DFT results

[HSE06 on r²SCAN+rVV10 geometries] isolated slab with 8 metal-atom layers built from bulk ferroelectric Pca21 Hf0.5Zr0.5O2 in the (011) orientation, c as the polar axis, Hf and Zr alternating plane by plane, 37 Å² slab cell with 2 × (F replacing O on its negative face plus F⁻ added on its positive face) (remark: not checked against measurements): parent-crystal ΔE vs. bulk monoclinic (P21/c) = 66.5 meV per cation
[PBEsol on r²SCAN+rVV10 geometries] isolated slab with 12 metal-atom layers built from bulk ferroelectric Pca21 ZrO2 in the (011) orientation, polar c axis, bare surfaces (remark: not checked against measurements): parent-crystal ΔE vs. bulk monoclinic (P21/c) = 52.3 meV per cation